{"formula": "Mn2As", "sg": "P4/nmm", "case": "spins alternating (110) planes", "xc": "LDA", "net moment [μB/atom]": 0.43}